DFT results

With DFT-HSE06, we obtain for AlTi$_{4}$C$_{2}$S (space group P$\bar{6}$m2) a DOS within ~0.2 eV of E$_{F}$ of 0.194 states/eV per atom.
With HSE12s, we obtain for the (110) surface of MnCo2Al3 (space group P4/mmm) (6.0 Å film) a DOS within ~0.2 eV of E$_{F}$ of 0.291 states/eV per atom, a spin polarization near the Fermi level of -27.68 % and a maximum local spin moment of 4.166 μ_B.
Calculations on a (110)-oriented film of AuSc (≈14 Å thick, Sc → Mn substitution at the outermost Sc sites) with DFT-PBEsol yield a DOS within ~0.2 eV of E$_{F}$ of 0.696 states/eV per atom, a spin polarization near the Fermi level of -14.56 % and a maximum local spin moment of 4.229 μ_B.
With vdW-DF2, we obtain for a (101) slab of U$_{2}$O$_{2}$Te (space group I4/mmm) (3.7 Å thick film) (remark: doubtful) a DOS within ~0.2 eV of E$_{F}$ of 0.959 states/eV per atom and a spin polarization near the Fermi level of 86.36 %.
With DFT (LDA), we obtain for the (10-10) surface of CaCu2Ge (space group P63/mmc) (7.1 Å film) (remark: doubtful) a DOS within ~0.2 eV of E$_{F}$ of 0.285 states/eV per atom.
Calculations on a (110) slab of La$_{2}$MgCa (space group P4mm) (5.2 Å thick film) with DFT (LDA) yield a DOS within ~0.2 eV of E$_{F}$ of 1.440 states/eV per atom.
With DFT-PBEsol, we obtain for CrV$_{2}$B$_{6}$ (space group P6/mmm) a DOS within ~0.2 eV of E$_{F}$ of 0.472 states/eV per atom, a spin polarization near the Fermi level of 12.23 %, a G$_{Hill}$ of 223.5 GPa, a VRH Young's modulus of 528.8 GPa, a C11 of 693.0 GPa and a C12 of 134.1 GPa.
With optPBE-vdW, we obtain for a sheet of PuI3 (space group Cmcm) (2 layers) (remark: doubtful) a DOS within ~0.2 eV of E$_{F}$ of 1.706 states/eV per atom and a spin polarization near the Fermi level of 100 %.
Calculations on RuHf$_{2}$Si$_{2}$ (space group C2/m) with DFT-r2SCAN yield a DOS within ~0.2 eV of E$_{F}$ of 0.388 states/eV per atom.
With WC, we obtain for a (100)-oriented film of Pt$_{3}$Nb (≈9 Å thick, Pt → Ni substitution at the outermost Pt sites) a DOS within ~0.2 eV of E$_{F}$ of 0.716 states/eV per atom.
With HISS, we obtain for the (100) surface of HfNi2Si2 (space group P4/nmm) (3.7 Å film) (remark: doubtful) a DOS within ~0.2 eV of E$_{F}$ of 0.388 states/eV per atom.
With r2SCAN+rVV10, we obtain for PdPtFe$_{3}$Mn (space group Pmm2) a DOS within ~0.2 eV of E$_{F}$ of 0.464 states/eV per atom, a spin polarization near the Fermi level of -40.01 % and a maximum local spin moment of 3.759 μ_B.
With rVV10, we obtain for Zr4CN3 (space group P4/mmm) a DOS within ~0.2 eV of E$_{F}$ of 0.308 states/eV per atom.
Calculations on LiMgPdSn-type SnCoFeTi with DFT-r2SCAN (remark: doubtful) yield a DOS within ~0.2 eV of E$_{F}$ of 0.931 states/eV per atom, a mean Fermi speed of 2.039 10⁵ m/s, a spin polarization near the Fermi level of -40.87 % and a maximum local spin moment of 1.806 μ_B.
Calculations on AlGa$_{3}$Ba (space group I4mm) with r2SCAN+SOC yield a DOS within ~0.2 eV of E$_{F}$ of 0.259 states/eV per atom.
Calculations on a (100) slab of Ni$_{6}$Fe$_{5}$Cr (space group C2/m) (6.1 Å thick film) with WC (remark: doubtful) yield a DOS within ~0.2 eV of E$_{F}$ of 0.942 states/eV per atom, a spin polarization near the Fermi level of -48.53 % and a maximum local spin moment of 2.787 μ_B.